Calculated properties

| compound | space group | system | method | remark | surface formation energy [J/m2] |
|---|---|---|---|---|---|
| InAu$_3$Mg$_4$ | R$\bar{3}$m | (10$\bar{1}$0) facet, thickness t = 6.8 Å | DFT (PBEsol) | doubtful: the cells may differ in a second way, such as a distortion that only some of them made, so their differences needn't come from the stated change | 0.92 |
| TaTiO$_4$ | P2/c | (001) facet, thickness t = 5.0 Å | optB88-vdW | doubtful | 1.43 |
| RhLaSi$_2$ | Cmcm | (001) facet, thickness t = 8.4 Å | rev-vdW-DF2 | doubtful: it includes the strain energy of another functional's geometry | 1.42 |
| CuPd$_2$Hf | P4/mmm | (110) facet, thickness t = 9.4 Å | r2SCAN+rVV10+SOC | doubtful: it includes the strain energy of another functional's geometry | 1.80 |
| FeNi$_3$ | R$\bar{3}$m | (11$\bar{2}$0) facet, thickness t = 7.4 Å | HSE12s | doubtful: it includes the strain energy of another functional's geometry | 1.07 |
| Ir$_4$Ru | R$\bar{3}$m | (10$\bar{1}$1) facet, thickness t = 4.7 Å | r2SCAN meta-GGA | - | 3.03 |
| KTlCl4 | I41/a | (101) surface, 12.6 Å film | TPSS | doubtful: it includes the strain energy of another functional's geometry | 0.06 |
| CaFe2SiP | I4mm | (100) surface, 7.7 Å film | PET-OMat-S (machine-learned potential) | - | 1.75 |
| Al$_3$AgTa$_2$ | P6$_3$/mmc | (10$\bar{1}$0) facet, thickness t = 9.0 Å | EAM (force field) | - | 1.28 |
| InCu$_2$Ca | Pmma | (001) facet, thickness t = 21.5 Å | PBEsol+D3(BJ) | doubtful: it includes the strain energy of another functional's geometry | 1.17 |
| PdNbTa | P4/nmm | (100) facet, thickness t = 8.2 Å | WC | doubtful: it includes the strain energy of another functional's geometry | 2.82 |
| 2H-CuAlO2 | P63/mmc | (10-10) surface, 12.3 Å film | r2SCAN meta-GGA | - | 1.15 |
| Al$_2$Cu$_2$Ag | P4/mbm | (100) facet, thickness t = 10.7 Å | PBEsol+D3 | doubtful: it includes the strain energy of another functional's geometry | 1.80 |
| YNi4As2 | P42/mnm | (001) surface, 5.6 Å film | MACE-MPA-0 (machine-learned potential) | - | 1.47 |
| AlIrLa | Pnma | (010) facet, thickness t = 6.4 Å | optPBE-vdW | doubtful: it includes the strain energy of another functional's geometry | 1.28 |
| AuNi$_2$Pt$_3$ | P4/mmm | (110) facet, thickness t = 3.9 Å | DFT-LDA | doubtful: it includes the strain energy of another functional's geometry | 2.61 |